First-principles data

A 2D sheet of PtSn4S10 (C2/m, monoclinic) (1 monolayer) was studied in rev-vdW-DF2, where its ΔEf equals -0.4 eV per atom.

Within r2SCAN+rVV10, the (100) surface plane of Co2SrGeN (Cmcm, orthorhombic) (film 5.8 angstroms in thickness) is found to have a density of states within about 0.2 eV of the Fermi energy of 0.735 states/eV per atom.

Zn substituting for Ga (site 3 of 3) in Ga3B2P5 (R3m) (1 in 9) was studied in r2SCAN+rVV10 (remark: doubtful), where its computed largest energy gap near the Fermi level equals 0.520 eV.

Within DFT-LDA, the (010) surface plane of ZrSb (Cmcm, orthorhombic) (film 15.6 angstroms in thickness) is found to have a density of states within about 0.2 eV of the Fermi energy of 0.768 states/eV per atom.

Within DFT-LDA, a neutral Li interstitial in HfSn2S6 (P-3m1) (36-atom cell, from the pure elements) (remark: doubtful: it includes the strain energy of another functional's geometry) is found to have a ΔEf of -2.0 eV.

Zn4Cd3SSe6 (Cm, monoclinic) was studied in PET-OMat-S (machine-learned potential), where its ΔEf equals -0.7 eV per atom.

Within r2SCAN-L, Ir incorporated on the Pt sublattice (IrPt) (4-fold site) in Al4PdPt3Ca2 (P-4m2, tetragonal) (substituted fraction x = 1/12) is found to have a density of states within about 0.4 eV of the Fermi energy of 0.490 states/eV per atom.

Within PET-OMat-S (machine-learned potential), a neutral missing N atom (VN) (site 2 of 5) in ordered Hf0.6Zr0.2Ti0.2N (R3m, rhombohedral) (40-atom supercell, referenced to the pure elements) is found to have a ΔEf of 3.5 eV.

Within v2-sregTM, FeLaSi2 (R-3m, rhombohedral) is found to have a computed Eg of 0.0 eV.

Within hybrid DFT (HSE06), neutral interstitial Pd (Pd_{i}) in PdLuAs (P31m, trigonal) (27-atom supercell, referenced to the pure elements) (remark: doubtful: it includes the strain energy of another functional's geometry) is found to have a ΔEf of 3.3 eV.

Within MACE-MPA-0 (machine-learned potential), Bi2Gd2S3O3 (Cm, monoclinic) is found to have a ΔEf of -1.8 eV per atom.

The (101) surface of CuHfP2 (P4/nmm) (9.9 Å film) was studied in DFT (PBEsol), where its density of states within about 0.2 eV of the Fermi energy equals 0.445 states/eV per atom.

Within DFT (r2SCAN), Al2Pt2Mo7Nb5 (Pm, monoclinic) is found to have a density of states within about 0.4 eV of the Fermi energy of 0.872 states/eV per atom.

Within r2SCAN+rVV10, the (100) surface plane of Pd2Ge (I4/mmm, tetragonal) (film 13.9 angstroms in thickness) is found to have a specific surface energy of 1.4 J/m^2.

A neutral missing O atom (VO) in IrFr4O4 (C2/m, monoclinic) (36-atom host supercell) was studied in r2SCAN+D3(BJ) (remark: not the ground state), where its net spin magnetic moment per cell equals 10 μ_B and its maximum local spin moment equals 1.347 μ_B.

A neutral O interstitial in MnPtNi2 (P4/mmm) (32-atom cell) was studied in DFT (r2SCAN), where its largest displacement of a host atom equals 0.165 angstrom.

Within N12, Hg2MgSe2S (P1, triclinic) (remark: doubtful: the gap is so narrow that the bands may be inverted) is found to have a hole effective mass (harmonic mean over directions) of 0.122 m₀.

ZrSc4N4 (I4/m, tetragonal) was studied in DFT (PBEsol), where its density of states within about 0.2 eV of the Fermi energy equals 0.304 states/eV per atom, its GH equals 126.5 GPa, its modulus of elasticity (Hill average) equals 307.1 GPa, its C11 equals 351.0 GPa, its C12 equals 77.35 GPa and its C13 equals 100.1 GPa.

Within DFT (PBEsol), the (101) surface of Ru2IrCuAl2 (P4/mmm) (8.4 Å film) is found to have a specific surface energy of 2.7 J/m^2.

Within DFT (r2SCAN), the (010) surface plane of Mo3V (Immm, orthorhombic) (film 10.9 angstroms in thickness) is found to have a density of states within about 0.2 eV of the Fermi energy of 0.763 states/eV per atom.

ZnMgCu7Ca3 (R3m, rhombohedral) was studied in DFT-LDA, where its density of states within about 0.4 eV of the Fermi energy equals 0.487 states/eV per atom.

Within hybrid DFT (HSE06), Se incorporated on the O sublattice (SeO) (site 4 of 4) in BaH2O7Cl2 (C2/c, monoclinic) (substituted fraction x = 1/14) is found to have a lattice constant a of 13.45 angstrom, a b lattice parameter of 8.052 angstrom, a c-axis length of 9.754 angstrom, an average distance from the impurity site to its closest neighbour of 2.202 angstrom and a relative change in mean atomic volume of 10.16 %.

Within r2SCAN+D3(BJ), ScSbSe2Te (Cm) is found to have a computed lowest direct bandgap of 0.744 eV.

Mn4Ir3PtSn4 (P-43m) was studied in DFT (r2SCAN) (remark: not the ground state), where its density of states within about 0.4 eV of the Fermi energy equals 0.637 states/eV per atom, its degree of spin polarisation around EF equals -27.01 %, its GH equals 33.74 GPa, its modulus of elasticity (Hill average) equals 92.93 GPa, its maximum local spin moment equals 4.077 μ_B and its ΔE_mix vs. F-43m MnPtSn and F-43m MnIrSn equals 1.769 meV/atom.